Simulation summary

* SnPtS2Te2 (Imm2): N12 density of states N(E) averaged over approximately EF ± 0.4 eV 0.240 states/eV per atom
* Nb4InGaB2 (P-6m2), cadmium replacing indium, on 1 of 4 sublattice sites: optB88-vdW density of states N(E) averaged over approximately EF ± 0.4 eV 0.383 states/eV per atom
* In2Al2N3P (P3m1), neutral phosphorus on the indium site (4-fold site), 32 atoms/cell: DFT (PBEsol) density of states N(E) averaged over approximately EF ± 0.4 eV 0.113 states/eV per atom
* MgPt6Pd (Fm-3m), neutral Pd-on-Mg antisite, 32-atom cell: DFT (PBEsol) density of states N(E) averaged over approximately EF ± 0.4 eV 1.121 states/eV per atom
* Zr2Fe8Si3Ge (Amm2): rVV10 density of states N(E) averaged over approximately EF ± 0.4 eV 0.909 states/eV per atom, spin polarisation near the Fermi level -4.08 %, maximum site-projected spin moment 0.970 μ_B
* La2Rh3ZnSi4 (P-4m2), neutral silicon vacancy (site 2 of 3), 40 atoms/cell: HISS density of states N(E) averaged over approximately EF ± 0.4 eV 0.468 states/eV per atom
* D022 VAl3, iron replacing vanadium, on 1 of 9 sublattice sites: DFT (PBEsol) density of states N(E) averaged over approximately EF ± 0.4 eV 0.336 states/eV per atom, spin polarisation near the Fermi level -4.33 %, total spin magnetic moment of the cell 1.906 μ_B, maximum site-projected spin moment 1.675 μ_B
* Sc4Ag2ZnGa (R-3m): BEEF-vdW density of states N(E) averaged over approximately EF ± 0.4 eV 0.985 states/eV per atom